compound  case  method  energy of cleavage [J/m^2]
β-plumbous oxide  free-standing 2D crystal, 2 layers  r2SCAN+D3(BJ)  0.35